DFT results

compound, space group, system, theory, a [angstrom], lattice parameter b [angstrom], cell length c [angstrom], average distance from the impurity site to the 6 nearest atoms [angstrom], relative change in volume per atom [%]
Ge2Sb4Se3Te5, Pm, "Sn substituting for Sb (SnSb) (site 4 of 4), sublattice concentration 1/8", rev-vdW-DF2, 7.231, 4.156, 13.75, 3.030, -0.690